Computed values

crystal & case & theory & remark & initial-state O 1s ΔBE scatter (1σ) among 29 sites, each averaged over O within 4 Å of the defect, relative to the same atoms without the defect [eV] \\
\hline
gallium zinc oxide (amorphous, 1 Ga per 5 Zn) & O vacancy (charge +2) & r2SCAN & not checked against measurements; a learned potential made the glass; with the core hole its sign may differ; some sites include a lasting rearrangement of the glass & 0.10 \\